First-principles data

Q: What does rev-vdW-DF2 give for W<sub>3</sub>IrPt<sub>2</sub> (P4/mmm) (remark: doubtful: the average over energy may be far from the value at the Fermi level itself, and can even change the other way)?
A: The electronic density of states near the Fermi level (within about 0.2 eV) is 0.701 states/eV per atom.

Q: What does r²SCAN give for SrPdMg (P-6m2) (in the unit cell of SrPdIn)?
A: The electronic density of states near the Fermi level (within about 0.2 eV) is 0.422 states/eV per atom, the mean carrier speed at the Fermi energy is 6.716 10⁵ m/s, the direction-averaged Drude plasma frequency is 4.803 eV, the bare in-plane plasma frequency ω<sub>p</sub>,ab is 5.200 eV, the c-axis Drude plasma frequency is 3.892 eV and the direction-averaged ρλ is 16.81 10⁻¹⁶ Ω m².

Q: What does GGA-PBEsol give for AuCuSb (F-43m) (in the unit cell of AuSnSb)?
A: The electronic density of states near the Fermi level (within about 0.2 eV) is 0.429 states/eV per atom and the mean carrier speed at the Fermi energy is 7.778 10⁵ m/s.

Task: estimate the LDA result for HfCo<sub>2</sub>Cu (P4/mmm).
Answer: electronic density of states near the Fermi level (within about 0.2 eV) 1.010 states/eV per atom, mean carrier speed at the Fermi energy 1.943 10⁵ m/s, degree of spin polarisation around E<sub>F</sub> -57.11 %, arithmetic mean of the Voigt and Reuss shear moduli 98.06 GPa, VRH Young's modulus 255.4 GPa and elastic stiffness coefficient c<sub>11</sub> 307.7 GPa

Q: What does LDA give for Zr<sub>2</sub>CoIr<sub>3</sub>In<sub>2</sub> (C222)?
A: The electronic density of states near the Fermi level (within about 0.2 eV) is 0.332 states/eV per atom.

Task: estimate the HSEsol result for La<sub>4</sub>Mg<sub>3</sub>Ga (R-3m) (uniaxial strain ∥ [1-100]: +1.5%).
Answer: electronic density of states near the Fermi level (within about 0.2 eV) 0.865 states/eV per atom, strain energy per atom 1.294 meV/atom and σ (uniaxial, tension positive) 0.923 GPa

Task: estimate the r²SCAN result for B19 VPt (Pmma) (+1.6% uniaxial strain along [010]).
Answer: electronic density of states near the Fermi level (within about 0.2 eV) 0.974 states/eV per atom, mean carrier speed at the Fermi energy 3.208 10⁵ m/s, strain energy per atom 5.028 meV/atom and σ (uniaxial, tension positive) 7.135 GPa

Task: estimate the GGA-PBEsol result for NiAgIn<sub>4</sub> (P4/mmm) (6 GPa).
Answer: electronic density of states near the Fermi level (within about 0.2 eV) 0.344 states/eV per atom

Q: What does mBEEF give for Pd3Cu2In (P-6m2)?
A: The electronic density of states near the Fermi level (within about 0.2 eV) is 0.934 states/eV per atom.

Q: What does HISS give for RuIrGa<sub>2</sub> (Fm-3m)?
A: The electronic density of states near the Fermi level (within about 0.2 eV) is 0.170 states/eV per atom.

Q: What does r²SCAN+SOC give for ScIrAg<sub>6</sub> (Fm-3m) (remark: doubtful)?
A: The electronic density of states near the Fermi level (within about 0.2 eV) is 0.481 states/eV per atom.

Task: estimate the HSE03 result for GdSnAl<sub>3</sub> (I4mm) (in the unit cell of GdGaAl<sub>3</sub>).
Answer: electronic density of states near the Fermi level (within about 0.2 eV) 0.356 states/eV per atom, degree of spin polarisation around E<sub>F</sub> 15.20 % and largest local magnetic moment (spin contribution) 7.170 μB

Q: What does TM give for ZrMoN (P4/nmm) (-0.5% uniaxial strain along [110])?
A: The electronic density of states near the Fermi level (within about 0.2 eV) is 0.426 states/eV per atom.

Q: What does SCAN give for MnPtNi2 (P4/mmm)?
A: The electronic density of states near the Fermi level (within about 0.2 eV) is 0.501 states/eV per atom, the mean carrier speed at the Fermi energy is 4.863 10⁵ m/s, the degree of spin polarisation around E<sub>F</sub> is -9.91 % and the largest local magnetic moment (spin contribution) is 3.757 μB.

Q: What does GGA-PBEsol give for SrCa<sub>2</sub>Zn (P4mm)?
A: The electronic density of states near the Fermi level (within about 0.2 eV) is 0.981 states/eV per atom, the mean carrier speed at the Fermi energy is 3.062 10⁵ m/s, the arithmetic mean of the Voigt and Reuss shear moduli is 13.85 GPa, the VRH Young's modulus is 34.30 GPa, the elastic stiffness coefficient c<sub>11</sub> is 42.68 GPa and the elastic stiffness coefficient c<sub>12</sub> is 9.61 GPa.

Q: What does HSE give for Sc2N (I41/amd)?
A: The electronic density of states near the Fermi level (within about 0.2 eV) is 0.747 states/eV per atom.